According to r2SCAN+rVV10, antiperovskite Sr3SbN [Pm-3m] has an E_form of -1.2 eV atom⁻¹. At the r2SCAN meta-GGA level, YNi2Cu [R-3m] shows an E_form of -0.3 eV atom⁻¹. According to r2SCAN+rVV10, C14H20O3 [P-1] has an E_form of -0.2 eV atom⁻¹. At the r2SCAN meta-GGA level, Y6RhS5 [C2/m] shows an E_form of -2.0 eV atom⁻¹. According to r2SCAN+U, NaBaCr2F9 [P21/c] has an E_form of -3.4 eV atom⁻¹. According to r2SCAN meta-GGA, MgRhCuGa [F-43m] has an E_form of -0.4 eV atom⁻¹. At the r2SCAN+rVV10 level, C5H7I3N2 [P-1] shows an E_form of -0.1 eV atom⁻¹. At the r2SCAN+rVV10 level, RbTl2YI6 [R3] shows an E_form of -1.2 eV atom⁻¹. At the r2SCAN+rVV10 level, C10H7ClN2 [P21/c] shows an E_form of 0.0 eV atom⁻¹. According to r2SCAN meta-GGA, Pt6Cu3Al [P21/m] has an E_form of -0.4 eV atom⁻¹. At the r2SCAN+U+rVV10 level, LiTlMoCl6 [C2] shows an E_form of -1.3 eV atom⁻¹. At the r2SCAN+rVV10 level, Fr5HF4 [I4/m] shows an E_form of -2.3 eV atom⁻¹. Experimentally, InI3 (P21/c) has a formation enthalpy of -0.6167 eV/atom (298 K). At the r2SCAN+rVV10 level, InI3 [C2/c] shows an E_form of -0.6 eV atom⁻¹. At the r2SCAN+rVV10 level, AgMnIn2Se4 [Fmm2] shows an E_form of -0.5 eV atom⁻¹. At the r2SCAN+rVV10 level, La2PtSe [P63/mmc] shows an E_form of -1.7 eV atom⁻¹. At the r2SCAN meta-GGA level, Pt2ZnAl [P4/mmm] shows an E_form of -0.9 eV atom⁻¹.